* orthorhombic ZnCa (space group No. 63): r²SCAN+SOC D(E) averaged from about 0.2 eV below to about 0.2 eV above EF 0.747 states/eV per atom, mean Fermi speed 4.959 10⁵ m/s
* cubic SnZnBa2 (space group No. 225): hybrid DFT (HSE06) cell volume per atom 37.0 Å³/atom
* trigonal ZnSrS2O8 (space group No. 164): hybrid DFT (HSE06) calculated minimum direct band gap 6.952 eV
* Y6In2GaP3 (space group C2/m): hybrid DFT (HSE06) speed of sound (longitudinal, polycrystalline) 4.821 km s⁻¹, shear sound speed (polycrystalline) 2.778 km s⁻¹, Debye temperature derived from elastic moduli 311.2 K
* MnPb2 (space group I4/mcm): PET-OMat-S (machine-learned potential) (remark: not the ground state) C44 20.13 GPa, highest Γ-point phonon frequency of the simulation cell 146.4 cm^-1, Hill-averaged Poisson ratio 0.267, speed of sound (longitudinal, polycrystalline) 2.624 km s⁻¹, shear sound speed (polycrystalline) 1.481 km s⁻¹, Debye temperature derived from elastic moduli 170.1 K
* hexagonal Ag3CaB (space group No. 187): MACE-MPA-0 (machine-learned potential) bulk modulus B0 61 GPa
* Ta2V2CN3 (space group P3m1): DFT (PBEsol) lowest optical phonon frequency at Γ (imaginary shown as negative) 116.0 cm^-1, phonon-limited basal-plane resistivity at room temperature 18.16 μΩ·cm, phonon-limited resistivity along the c axis at room temperature 170.3 μΩ·cm, EPC constant λ 0.264, electron mean free path at room temperature 6.160 nm
* tetragonal Al2PtNb (space group No. 123), uniaxial strain ∥ [001]: +0.75%: WC cell volume per atom 15.4 Å³/atom
* ZrCuSiAs-type ZnLaAsO (space group No. 129): DFT (PBEsol) cell volume per atom 18.4 Å³/atom
* rhombohedral ordered Ba0.5Ca0.5S (space group No. 166), (0001) biaxial strain, ε = -0.8%: DFT (r2SCAN) (remark: without LO-TO splitting) highest phonon wavenumber at q = 0 (without LO–TO splitting) 254 cm^-1
* 27R-SiC (space group No. 160), uniaxial strain ∥ [1-100]: +3%: optB86b-vdW calculated minimum direct band gap 3.123 eV; vs measured: unstrained SiC (3C, F-43m): smallest direct gap 6.0 eV (298 K)
* fluorite-type GeO2: PBEsol+D3(BJ) D(E) averaged from about 0.2 eV below to about 0.2 eV above EF 0.089 states/eV per atom